DFT results

Task: estimate the PBEsol ΔSCF on r2SCAN+rVV10 geometries result for a C atom (in C5H9O2; bonded to 3 H and C; one of 3 alike) of reacted tBuCOOH (split into C5H9O2 (on Si) and H (on O)) on dried amorphous SiO₂ surface with strained, exposed Si and a free OH density of 1.4 nm⁻² (at a coverage of 0.69/nm²) (remark: not checked against measurements; one small patch, and a learned potential made the glass; the surface is metastable, as it has a lower form; other products may be lower).
Answer: core-level C 1s binding-energy shift (relative to C bonded to 3 H and C in gaseous tBuCOOH, a mean over 3 such atoms) 0.08 eV

Task: estimate the HSE06 ΔSCF on r2SCAN+rVV10 geometries result for a C atom (bonded to 3 H and C) of intact adsorbed EtSH on surface-hydroxylated m-HfO₂(001) (7.6 OH_br/nm²) (at a coverage of 0.95/nm²) (remark: not checked against measurements).
Answer: C 1s binding energy shift relative to C bonded to 3 H and C in gas-phase ethanethiol -0.45 eV

Q: What does HSE06 ΔSCF on r2SCAN+rVV10 geometries give for a C atom (bonded to 3 H and C; 2.6 Å above the adsorbate-free surface's top heavy atom) of intact adsorbed AlEt3 on bare β-Si3N4(0001) (coverage 0.67 per nm²) (remark: not checked against measurements; the surface is metastable, as it has a lower form; at best metastable, as a reacted form is lower)?
A: The carbon 1s core-electron binding energy shift (ΔCEBE) relative to the C site bonded to 3 H and one C in gaseous Al(C2H5)3 is 0.56 eV.

Task: estimate the r2SCAN ΔSCF on HSE06 geometries result for a C atom (bonded to 1 C at 1.56 Å and 3 Si at 1.90 to 1.95 Å; bonded to the added C; 1.1 Å into the 4H-SiC from the interface) at interstitial C (charge -1; spin moment 1 μB; 0.9 Å into the 4H-SiC from the interface) in a stack of SiO2 on 4H-SiC(1-100) (remark: atoms' shifts narrowly missed their lab check; one small model of the interface; the mean of any spin-split line; includes a wider rearrangement of the stack; atoms move off their sites).
Answer: C 1s CLS vs. the mean BE inside defect-free 4H-SiC 0.30 eV

Task: estimate the PBEsol ΔSCF on r2SCAN+rVV10 geometries result for a C atom (bonded to 3 C and Ru; one of 3 alike) of intact adsorbed (2,4-dimethylpentadienyl)(ethylcyclopentadienyl)ruthenium on Ru(0001), with a quarter layer of O in hcp hollows (2×2) (coverage 0.99 per nm²) (remark: not checked against measurements).
Answer: core-level C 1s binding-energy shift (relative to C bonded to 3 C and Ru in gaseous Ru(EtCp)(dmpd), a mean over 3 such atoms, after adding the adsorbate-free surface's work function) 0.34 eV

Task: estimate the HSE06 ΔSCF on r2SCAN+rVV10 geometries result for a C atom (bonded to 3 H and C) of intact adsorbed acetic acid on F-covered anatase TiO₂(101) surface with 5.2 nm⁻² terminal and 5.2 nm⁻² bridging F (at a coverage of 0.86/nm²) (remark: not checked against measurements).
Answer: C 1s core-level shift (CLS) from the line of C with bonds to 3 H and to C in gas-phase AcOH 0.23 eV

Task: estimate the r2SCAN ΔSCF on r2SCAN+rVV10 geometries result for a C atom (bonded to 3 H and N; one of 8 alike) of intact adsorbed Ti(NMe2)4 on Mo(110), with half a layer of O in threefold hollows (2×1) (coverage 0.89 per nm²) (remark: not checked against measurements; at best metastable, as a reacted form is lower).
Answer: core-level C 1s binding-energy shift (relative to C bonded to 3 H and N in gaseous Ti(NMe2)4, a mean over 8 such atoms, after adding the adsorbate-free surface's work function) -0.66 eV, initial-state part of the C 1s shift (relative to C bonded to 3 H and N in gaseous Ti(NMe2)4, a mean over 8 such atoms, after adding the adsorbate-free surface's work function) 1.37 eV and final-state (screening) part of the C 1s shift (relative to C bonded to 3 H and N in gaseous Ti(NMe2)4, a mean over 8 such atoms, after adding the adsorbate-free surface's work function) -2.03 eV

Q: What does HSE06 ΔSCF on r2SCAN+rVV10 geometries give for a C atom (bonded to O and Co, and to N of the surface) of intact adsorbed CoCp(CO)2 on pristine AlN (101̄0) facet (at a coverage of 1.08/nm²) (remark: not checked against measurements; less sure, as electrons probably drifted into a level that the hole pulls down)?
A: The core-level C 1s binding-energy shift (relative to C bonded to O and Co in gaseous CoCp(CO)2) is -0.84 eV.